First-principles data

At the PBEsol level, the (11-20) facet of hexagonal CuGeTb (P63mc) (4.2 Å thick film) shows a N(E) within ~0.2 eV of E_F of 2.764 states/eV per atom, a spin polarisation in the vicinity of the Fermi level of -93.23 % and a maximum spin magnetic moment on a single atom of 5.824 μ_B.
At the rVV10 level, the point defect As_Te (site 1 of 2) in monoclinic S4Te2W3 (Cm) (sublattice concentration 1/6) shows a substitution energy of 0.4 eV.
According to HSE06, the (010) facet of monoclinic AgAl3Ga2 (C2/m) (8.7 Å thick film) (remark: doubtful: it includes the strain energy of another functional's geometry) has a surface formation energy of 0.7 J/m².
According to HSE06, the point defect W_Hf in orthorhombic ordered Hf0.5Zr0.5N (Pmmn) (sublattice concentration 1/8) (remark: doubtful: it includes the strain energy of another functional's geometry) has a substitution energy of 3.6 eV.
At the HSE06 level, monoclinic AcHO2 (P21/m) shows a computed band gap of 4.7 eV.
According to PBEsol, the point defect O_i^{0} in tetragonal As4AuLa2Pd3 (P-4m2) (30 atoms per supercell) has a N(E) within ~0.4 eV of E_F of 0.343 states/eV per atom.
According to PBEsol, orthorhombic Cs2PdTe2 (Pbam) has an average ε_∞ of 7.760 and an isotropically averaged refractive index n(λ → ∞) of 2.786.
At the PBEsol level, Mg4Ag2Au4InHg (P2/m) shows a computed band gap of 0.0 eV.
At the r2SCAN level, rhombohedral GaPtRh2Sc4 (R-3m) shows a N(E) within ~0.4 eV of E_F of 0.504 states/eV per atom.
According to HSE06, the point defect Co_Ni in hexagonal NiSb3Zr5 (P63/mcm) (sublattice concentration 1/4) (remark: doubtful: the cells may be in different spin or electronic states, so their differences needn't come from the stated change) has a N(E) within ~0.4 eV of E_F of 0.484 states/eV per atom.
At the r2SCAN level, the (110) facet of tetragonal SbScSe (P4/nmm) (10.7 Å thick film) shows a ⟨d_NN⟩ of 2.726 Å, a vertical distance between the film's topmost and bottommost nuclei of 8.339 Å and a shortest nearest-neighbor distance of 2.562 Å.
According to mBEEF, the point defect V_Al^{0} (site 4 of 4) in triclinic Al4GaInSb6 (P1) (24-atom supercell, referenced to the pure elements) (remark: doubtful: it includes the strain energy of another functional's geometry) has a ΔE_f of 3.0 eV.